DFT results

DD-RSH-CAM gives hafnium substituting for aluminum (Hf_Al) in ordered AlSb0.5As0.5 (space group No. 115) (ordered alloy) a nearest-neighbour Hf–As distance, charge state +1 of 2.61 Å, an off-centre displacement of the Hf atom at charge +1 of 0.13 Å, a nearest-neighbour Hf–As distance, charge state 0 of 2.61 Å and an off-centre displacement of the Hf atom at charge 0 of 0.32 Å.